Simulation summary

Task: estimate the r2SCAN+rVV10 result for the (001) surface plane of AgCuPSe₄ (space group I4̄) (outermost layer a half layer of P, subsurface 2 Se).
Answer: E_vac − E_F 5.4 eV

Task: estimate the r2SCAN with HSE06 band edges result for a Li antisite on the Nb site in Li₃NbO₄ (space group P2/c).
Answer: unpaired electron number in the q = -3 state 1 and unpaired electron number in the q = -4 state 0.00

Task: estimate the HSE06 hybrid DFT result for the (010) surface plane of Bi₄Ti₃O₁₂ (space group Pc) (outermost layer 2 O, subsurface 2 O and O, from the bulk band edges).
Answer: electron affinity 3.4 eV

Q: What does r2SCAN meta-GGA give for the (100) surface plane of TmOsB₄ (space group Pbam) (outermost layer B, subsurface B)?
A: The E_vac − E_F is 4.8 eV.

Q: What does r2SCAN meta-GGA give for the (021) surface plane of B33 TiNi (outermost layer Ni, subsurface Ti)?
A: The E_vac − E_F is 4.6 eV.

Q: What does r2SCAN with HSE06 band edges give for CdZnO2 (space group Pna21)?
A: The Fermi-level limit for hole doping measured upward from the top of the valence band is 0.21 eV and the depth of the n-type pinning level below E_C is -2.05 eV.

Q: What does r2SCAN+rVV10 with HSE06 band edges give for a Ga-site vacancy in defect chalcopyrite ZnGa₂Te₄ (space group I4̄) (site 2b at 0 0 0.5)?
A: The emission FWHM at 300 K for electron capture in charge state -2 is 0.23 eV.

Q: What does r2SCAN meta-GGA give for the random-alloy phase of GaₓIn₁₋ₓTaO₄ (x = 0.5) (space group P2/c)?
A: The ΔE_f is -2.6 eV per atom.

Task: estimate the HSE06 hybrid DFT result for Ta on the Sn site in cassiterite (SnO₂).
Answer: magnetic moment (q = +1) 0 Bohr magnetons

Task: estimate the HSE06 hybrid DFT result for the complex formed by substitutional S and substitutional O in cubic diamond (C).
Answer: complex binding energy (p-type limit, E_F = E_v, isolated defects minus complex) 0.41 eV

Task: estimate the HSE06 hybrid DFT result for the (001) surface plane of Bi₂Fe₂Ga₂O₉ (space group Pbam) (outermost layer a half layer of Bi₂O₂, subsurface 2 O, from the bulk band edges).
Answer: electron affinity 2.4 eV

Task: estimate the r2SCAN+rVV10 result for RbTlPbS₂ (space group C2/m).
Answer: computed band gap 1.0 eV

Q: What does r2SCAN meta-GGA give for an electron trapped by its own lattice distortion in monoclinic Sc₂O₃?
A: The trapping energy E_trap is 0.24 eV, the level position below the CBM is 0.85 eV and the energy cost of the lattice distortion is 0.61 eV.

Q: What does r2SCAN+rVV10 give for the (001) surface plane of Hg₃Se₂S (space group Cc) (outermost layer Hg, subsurface Se₂S)?
A: The E_vac − E_F is 5.1 eV.

Q: What does RPA+ on r2SCAN's orbitals give for W migration by the interstitial mechanism in GaN (wurtzite, charge +2, unpaired electrons: 2) (remark: this method missed its lab check)?
A: The migration barrier in the (0 0 1) plane is 1.09 eV.

Task: estimate the r2SCAN with HSE06 band edges result for Mn on the W site in TmAcWO₆ (space group P312) (remark: 4f levels left out).
Answer: double donor level (2+/+) above E_v 0.47 eV, double donor level (2+/+) below E_c 4.21 eV, donor level (+/0) above E_v 1.03 eV, donor ionization energy (+/0) 3.65 eV, acceptor ionization energy (0/−) 1.44 eV and acceptor level (0/−) below E_c 3.24 eV